Computed values

AlLuO3 (No. 194) | DFT-PBE | volume per atom: 11.6 Å3/atom
Pb2V2Te5 (P-3m1) | rVV10 | volume per atom: 30.4 Å3/atom